Crystal & Symmetry & Case & Functional & Remark & Result \\
\hline
tetragonal MoTi$_{2}$Si$_{2}$ & P4/mbm, #127 & - & vdW-DF3-opt1 & - & density of electronic states g(E) within roughly 0.4 eV on either side of the Fermi level 0.514 states/eV per atom \\
tetragonal Ga$_{4}$ZnIr & I4/mcm, #140 & Ga$_{Ir}$[0] defect, 24-atom cell & r2SCAN+SOC & - & density of electronic states g(E) within roughly 0.4 eV on either side of the Fermi level 0.355 states/eV per atom \\
trigonal Sn$_{3}$TiS$_{6}$Te$_{2}$ & P3m1, #156 & - & rVV10 & doubtful & density of electronic states g(E) within roughly 0.4 eV on either side of the Fermi level 0.332 states/eV per atom \\
RuZn6 & Fm-3m & - & r2SCAN & - & density of electronic states g(E) within roughly 0.4 eV on either side of the Fermi level 0.329 states/eV per atom \\
orthorhombic VHf$_{3}$N & Cmcm, #63 & - & PBEsol & - & density of electronic states g(E) within roughly 0.4 eV on either side of the Fermi level 1.026 states/eV per atom; polycrystalline shear modulus in the Voigt-Reuss-Hill approximation 67.17 GPa; isotropic Young's modulus in the Voigt–Reuss–Hill (VRH) scheme 177.0 GPa; maximum zone-centre vibrational frequency of the computational cell 553.1 cm-1; polycrystalline Poisson's ratio ν (Hill average) 0.318; speed of sound (longitudinal, polycrystalline) 4.501 km s⁻¹ \\
tetragonal ordered Ba$_{0.5}$Ca$_{0.5}$Au & P4/mmm, #123 & Sr$_{Ba}$ defect, 1 in 8 & r2SCAN & - & density of electronic states g(E) within roughly 0.4 eV on either side of the Fermi level 0.635 states/eV per atom \\
orthorhombic AlYC & Cmcm, #63 & Zn$_{Al}$ defect, 1 in 12 & PBEsol & - & density of electronic states g(E) within roughly 0.4 eV on either side of the Fermi level 0.144 states/eV per atom \\
tetragonal GaCu$_{2}$BaSe$_{4}$ & I-42m, #121 & Ga$_{Se}$[0] defect, 32-atom cell & HSE06 & - & density of electronic states g(E) within roughly 0.4 eV on either side of the Fermi level 0.210 states/eV per atom \\
rhombohedral RhAg$_{2}$I$_{6}$ & R-3, #148 & - & r2SCAN+D3(BJ) & - & density of electronic states g(E) within roughly 0.4 eV on either side of the Fermi level 0.769 states/eV per atom \\
tetragonal Zn$_{2}$Ca$_{2}$Sr & I4/mmm, #139 & Ni$_{Zn}$ defect, 10% Ni & OFR2 & - & density of electronic states g(E) within roughly 0.4 eV on either side of the Fermi level 0.896 states/eV per atom \\
hexagonal Ga$_{2}$CuMg$_{6}$ & P-62m, #189 & Ga$_{Mg}$[0] defect (12-fold site), 27-atom cell & PBEsol & - & density of electronic states g(E) within roughly 0.4 eV on either side of the Fermi level 0.385 states/eV per atom \\
monoclinic tungsten diarsenide (WAs2) & No. 12 & bromine on the arsenic site (6-fold site), 1 out of 24 & r2SCAN+D3(BJ)-ATM & - & density of electronic states g(E) within roughly 0.4 eV on either side of the Fermi level 0.421 states/eV per atom \\
tetragonal ordered Sr$_{0.5}$Ca$_{0.5}$Bi$_{3}$ & P4/mmm, #123 & In$_{Bi}$ defect (next to 8 Bi and 4 Sr), 1 in 24 & LAK & doubtful & density of electronic states g(E) within roughly 0.4 eV on either side of the Fermi level 0.486 states/eV per atom \\
cubic Cr$_{23}$C$_{6}$ & Fm-3m, #225 & - & TM & - & density of electronic states g(E) within roughly 0.4 eV on either side of the Fermi level 0.837 states/eV per atom \\
tetragonal Pd$_{9}$Y$_{2}$Te & P4/mmm, #123 & Bi$_{Y}$ defect, 1 in 4 & r2SCAN & - & density of electronic states g(E) within roughly 0.4 eV on either side of the Fermi level 0.460 states/eV per atom \\
C15 Co$_{2}$Nb & - & Lu$_{Nb}$ defect, 1 in 8 & LDA & - & density of electronic states g(E) within roughly 0.4 eV on either side of the Fermi level 1.604 states/eV per atom; electron spin polarization in an energy window around E$_{F}$ -4.62 %; total magnetic moment per cell 3.166 Bohr magnetons; largest local spin magnetic moment μ$_{spin}$ 0.214 Bohr magnetons \\
L12 Ru$_{3}$Nb & - & Al$_{Ru}$ defect, 1 in 24 & MS-B86bl & - & density of electronic states g(E) within roughly 0.4 eV on either side of the Fermi level 1.020 states/eV per atom \\
rhombohedral Mo$_{3}$NbTi$_{4}$C$_{4}$ & R3m, #160 & - & r2SCAN+SOC & - & density of electronic states g(E) within roughly 0.4 eV on either side of the Fermi level 0.752 states/eV per atom \\
monoclinic Ni$_{3}$Pt$_{4}$CoSi$_{8}$ & Pm, #6 & Au$_{Pt}$ defect (site 1 of 4), 1 in 8 & HSE06 & - & density of electronic states g(E) within roughly 0.4 eV on either side of the Fermi level 0.188 states/eV per atom \\
orthorhombic V$_{3}$Nb$_{3}$C$_{4}$ & Amm2, #38 & - & HSE06 & - & density of electronic states g(E) within roughly 0.4 eV on either side of the Fermi level 0.348 states/eV per atom; polycrystalline shear modulus in the Voigt-Reuss-Hill approximation 153.2 GPa; isotropic Young's modulus in the Voigt–Reuss–Hill (VRH) scheme 389.8 GPa; maximum zone-centre vibrational frequency of the computational cell 637.5 cm-1; mixing enthalpy with respect to P4/mbm Nb$_{3}$C$_{2}$ and P4/mbm V$_{3}$C$_{2}$ 161.0 meV/atom; polycrystalline Poisson's ratio ν (Hill average) 0.272 \\
tetragonal Ga$_{3}$CrTi$_{4}$ & I4/mmm, #139 & - & MS-PBEl & - & density of electronic states g(E) within roughly 0.4 eV on either side of the Fermi level 0.743 states/eV per atom \\
LiRuO2 & Pnnm & - & OFR2 & - & density of electronic states g(E) within roughly 0.4 eV on either side of the Fermi level 0.468 states/eV per atom \\
tetragonal NiRh$_{2}$Mg & I-4m2, #119 & Mg$_{Ni}$[0] defect, 32-atom cell & HISS & - & density of electronic states g(E) within roughly 0.4 eV on either side of the Fermi level 0.472 states/eV per atom \\
rocksalt zirconium carbide & - & Nb$_{Zr}$ defect, 1 in 16 & PBEsol & - & density of electronic states g(E) within roughly 0.4 eV on either side of the Fermi level 0.175 states/eV per atom \\
MgSc2Br6 & C2/m & - & LDA & - & density of electronic states g(E) within roughly 0.4 eV on either side of the Fermi level 0.502 states/eV per atom \\
MoRu2Si & P4/mmm & neutral Mo-on-Si antisite, 32-atom cell & r2SCAN+SOC & - & density of electronic states g(E) within roughly 0.4 eV on either side of the Fermi level 0.542 states/eV per atom \\
B1 scandium monosulfide & - & Se$_{S}$ defect, 1 in 16 & r2SCAN & - & density of electronic states g(E) within roughly 0.4 eV on either side of the Fermi level 0.541 states/eV per atom \\
NbCo4Ni & F-43m & Hf substituting for Nb, 1 in 4 & r2SCAN+rVV10 & - & density of electronic states g(E) within roughly 0.4 eV on either side of the Fermi level 1.068 states/eV per atom; electron spin polarization in an energy window around E$_{F}$ -60.11 %; largest local spin magnetic moment μ$_{spin}$ 1.758 Bohr magnetons \\
MgY2Pd3Al4 & P-4m2 & - & MS-PBEl & - & density of electronic states g(E) within roughly 0.4 eV on either side of the Fermi level 0.564 states/eV per atom \\
orthorhombic GaCu$_{2}$Ni$_{3}$ & Cmmm, #65 & Ga$_{Cu}$[0] defect, 36-atom cell & PBEsol & - & density of electronic states g(E) within roughly 0.4 eV on either side of the Fermi level 0.611 states/eV per atom \\
HfPd9Sn2 & P4/mmm & - & HSE06 & - & density of electronic states g(E) within roughly 0.4 eV on either side of the Fermi level 0.166 states/eV per atom \\
epsilon-FeSi-type nickel monosilicide & - & - & r2SCAN+rVV10 & - & density of electronic states g(E) within roughly 0.4 eV on either side of the Fermi level 0.324 states/eV per atom \\